Formula; Case; Functional; Average nearest-neighbour interatomic distance [Å]; Separation of the film's two opposite outermost atomic planes [Å]; min. internuclear distance [Å]
tetragonal tungsten disilicide; (110)-oriented surface, 13.6 Å thin film; DFT-PBEsol; 2.542; 11.41; 2.492